Computed values

## aqueous oxidation of the Si-Si bond of SiF3-SiF3 (a cluster model of silicon) by peracetic acid, 3 additional explicit water molecules, 1 M etchant, stepwise oxidation
LC-ωPBE-D3(BJ)/SMD//B3LYP-D4 results
remark: this method missed its lab check; no saddle was found, so a constrained structure stands in for it
G_rel of TS4 (Si-O scission, H transfer, T = 25 °C, isolated reactants as zero): 3.6 kJ/mol

## Si–N bond cleavage by H3PO4 together with H3O⁺ in the silicon nitride cluster model SiF3-NHSiH3 in aqueous solution, extra explicit H2O: 3, etchant: 1 mol/L, preassociated, mechanism: associative
r2SCAN-D4/SMD//B3LYP-D4 results
remark: this method missed its lab check
G_rel of TS4 (Si-N scission, H transfer, T = 25 °C, isolated reactants as zero): 22.9 kJ/mol
ΔG of the product complex vs. separated reactants (25 °C): -35.9 kJ/mol

## attack of NH2O⁻ on SiF3-CH2SiH3 (a cluster representing SiC or SiCO) with Si–C cleavage in water, plus 3 explicit H2O, etchant conc. 1 M, proceeding associatively
PBE0-D3(BJ)/SMD//B3LYP-D4 results
remark: this method missed its lab check
G_rel of the 4th TS (H transfer, 25 °C, zero at separated reactants): 75.9 kJ/mol
free energy ΔG of the fourth reaction intermediate referenced to infinitely separated reactants (adduct, 25 °C): -16.2 kJ/mol
Gibbs energy of the fifth transition state relative to the separated reactants (Si-C breaks and H transfer, 25 °C): 45.6 kJ/mol
ΔG of the product complex vs. separated reactants (25 °C): -124.1 kJ/mol

## the aqueous cleavage of the Si-N bond of Si(NH2)F2-N(SiH3)2 (a cluster model of silicon nitride) by H2F3⁻, 3 further explicit waters, etchant at 1 mol/L, associative path
PBE0-D3(BJ)/SMD//B3LYP-D4 results
remark: this method missed its lab check
Gibbs free energy change at 25 °C from the separated reactants to transition state 4 (in which 2 H transfers occur): -42.8 kJ/mol
free energy ΔG of the fourth reaction intermediate referenced to infinitely separated reactants (adduct, 25 °C): -76.3 kJ/mol
Gibbs free energy of the fifth transition state (Si–N bond cleavage) relative to the separated reactants at 25 °C: -51.4 kJ/mol
ΔG of the product complex vs. separated reactants (25 °C): -120.8 kJ/mol

## Si-N bond breaking by OH⁻(aq) in SiCN modeled as a SiF3-NHCH3 cluster, plus 3 explicit H2O, etchant conc. 1 M, proceeding associatively
ωB97M-V/C-PCM//B3LYP-D4 results
remark: this method missed its lab check
relative Gibbs energy of TS4 (Si-N bond breaking, 25 °C, separated reactants set to zero): -60.4 kJ/mol
ΔG of the product complex vs. separated reactants (25 °C): -113.8 kJ/mol

## the aqueous oxidation of the Ge-Si bond of Ge(OH)3-SiH3 (a cluster model of SiGe) by peracetic acid with HF, 3 further explicit waters, etchant at 1 mol/L, its parts already together, multistep oxidation
r2SCAN-D4/SMD//B3LYP-D4 results
remark: this method missed its lab check
relative Gibbs energy of TS4 (Ge-Si bond breaking, 25 °C, separated reactants set to zero): 43.3 kJ/mol
Gibbs energy of the fourth intermediate relative to the separated reactants (with the bond broken and nothing in its place, 25 °C): -16.6 kJ/mol
Gibbs energy of the fifth intermediate relative to the separated reactants (with the bond broken and nothing in its place, 25 °C): -8.5 kJ/mol
Gibbs energy of the sixth intermediate relative to the separated reactants (with the bond broken and nothing in its place, 25 °C): -10.5 kJ/mol
Gibbs energy of the seventh intermediate relative to the separated reactants (with the bond broken and nothing in its place, 25 °C): 5.6 kJ/mol
Gibbs energy of the eighth intermediate relative to the separated reactants (with the bond broken and nothing in its place, 25 °C): -0.3 kJ/mol

## rupture of the Si-O bond between SiF3 and OAl(OH)3 in the monoanionic Al silicate cluster by HF in water, plus 3 explicit H2O, etchant conc. 1 M, proceeding associatively
PBE0-D3(BJ)/SMD//B3LYP-D4 results
remark: this method missed its lab check; in ωB97M-V/SMD it lies below a neighboring minimum, so is no barrier from that side; includes the metal's uptake of water; the metal may hold too few waters; forms with a further bridge, which can be much lower, were left out
G_rel of the 4th TS (H transfer, 25 °C, zero at separated reactants): -5.6 kJ/mol

## Si(NH2)2(OH)-NHSiH3 + H2O reaction in aqueous solution (Si–N cleavage, silicon nitride cluster model), 2 additional explicit water molecules, pure water, associative mechanism
DLPNO-CCSD(T)/CBS//B3LYP-D4 plus ωB97M-V/SMD solvation results
remark: this method missed its lab check
relative Gibbs energy of TS4 (Si-N bond breaking, 25 °C, separated reactants set to zero): 41.7 kJ/mol
ΔG of the product complex vs. separated reactants (25 °C): -27.2 kJ/mol